Computed values

| compound | symmetry | functional | n⊥c (λ = 589 nm) | n (E ∥ c, λ = 589 nm) |
|---|---|---|---|---|
| CaInNpCl₆ | #163 | r²SCAN+rVV10 shifted to the HSE06 gap | 1.79 | 1.75 |